DFT results

Compound, Case, Method, Remark, Result
reaction Al(N(CH3)2)(Cp)* → Al(Cp)* + N(CH3)2* on Al-terminated γ-TiAl(110), -, harmonic transition-state theory on rev-vdW-DF2, this method missed its lab check on barriers, "log10 of the forward rate constant in s⁻¹ (200 °C) 3.7; log10 of the forward rate constant in s⁻¹ (300 °C) 5.4; log10 of the forward rate constant in s⁻¹ (400 °C) 6.6; log10 of the backward rate constant in s⁻¹ (300 °C, per site at unit coverages) 7.5"
"AlN (wurtzite), Sr content 4.17% and Si content 4.17% of cation sites", "stress-free, Al44Sr2Si2N48 SQS supercell, one configuration", LDA, not checked against measurements, lattice constant a 3.113 Å; lattice constant c 4.987 Å